Calculated properties

When ruthenium metal (space group Fm-3m) (under a constant hydrostatic pressure of 8 GPa, in tension along [111], other stresses relaxed, stress and strain counted from the hydrostatic state) is calculated with r2SCAN, the transverse strain (along [1-10], at 1% tensile strain) is -0.2 % and the transverse strain (along [1-10], at 2.5% tensile strain) is -0.5 %. We ran r2SCAN on cobalt monoaluminide (space group Pm-3m) (under a constant hydrostatic pressure of 8 GPa, in tension along [111], other stresses relaxed, stress and strain counted from the hydrostatic state) (remark: run without spin, though a magnetic state lies lower at the highest stress) and found that its transverse strain (perpendicular to the load and to [1-10], at 1% tensile strain) is -0.2 %, its transverse strain (perpendicular to the load and to [1-10], at 2.5% tensile strain) is -0.5 %, its transverse strain (perpendicular to the load and to [1-10], at 5% tensile strain) is -0.9 %, its transverse strain (perpendicular to the load and to [1-10], at 7.5% tensile strain) is -1.4 %, its transverse strain (perpendicular to the load and to [1-10], at 10% tensile strain) is -1.9 % and its transverse strain (perpendicular to the load and to [1-10], at 12.5% tensile strain) is -2.4 %. When ruthenium monosilicide (space group Pm-3m) (in compression along [111], other stresses relaxed) is calculated with r2SCAN (remark: past the first instability in r2SCAN), the transverse strain (perpendicular to the load and to [1-10], at 12% compressive strain) is 4.4 %, the transverse strain (perpendicular to the load and to [1-10], at 14% compressive strain) is 5.1 %, the transverse strain (perpendicular to the load and to [1-10], at 16% compressive strain) is 5.8 %, the transverse strain (perpendicular to the load and to [1-10], at 18% compressive strain) is 6.5 %, the transverse strain (perpendicular to the load and to [1-10], at 20% compressive strain) is 7.3 % and the transverse strain (perpendicular to the load and to [1-10], at 22% compressive strain) is 8.1 %. When table salt (space group Fm-3m) (in tension along [111], other stresses relaxed) is calculated with r2SCAN (remark: past the first instability in r2SCAN), the transverse strain (perpendicular to the load and to [1-10], at 37.5% tensile strain) is -2.5 %, the transverse strain (perpendicular to the load and to [1-10], at 40% tensile strain) is -2.2 %, the transverse strain (perpendicular to the load and to [1-10], at 42.5% tensile strain) is -1.8 %, the transverse strain (perpendicular to the load and to [1-10], at 45% tensile strain) is -1.3 %, the transverse strain (perpendicular to the load and to [1-10], at 47.5% tensile strain) is -0.7 % and the transverse strain (perpendicular to the load and to [1-10], at 50% tensile strain) is -0.2 %.